{"formula": "(101)-oriented alpha-cristobalite SiO₂ with 4.9 Q3 Si-OH surface sites per nm²", "case": "band of the O-H stretch of hydrogen-bonded OH bonded to Ge (the higher in wavenumber of 2 such; one mode per cell) at the reacting site before the step Ge-O-H* + HfCl4 → Ge-O-HfCl3* + HCl (earlier: GeCl4 binds at O-H and loses Cl as HCl, then H2O replaces the grafted group's Cl with OH, releasing HCl (three times)), cell area 1.6 nm²", "xc": "rev-vdW-DF2", "remark": "such values missed their lab check in r2SCAN+rVV10", "harm. freq. [cm-1]": 3367}